Simulation summary

r2SCAN run on zinc-blende GaAs, copper at the gallium position adjacent to silicon at the gallium position (CuGa–SiGa), charge -1 finished: QTAIM charge of a single As atom 1.3 Å away from the defect centre = -0.66 e, 2-atom average QTAIM charge for the lower-valued of 2 kinds of As site 3.1 Å from the defect centre = -0.75 e, average Bader charge of 2 As atoms 3.1 Å from the defect center (higher-valued of 2 types at that distance) = -0.59 e, ⟨q_Bader⟩ over 2 Ga atoms at 3.4 Å from the defect centre = 0.66 e, ⟨q_Bader⟩ over 2 Ga atoms at 3.5 Å from the defect centre = 0.65 e, QTAIM charge of a single As atom 4.1 Å away from the defect centre = -0.58 e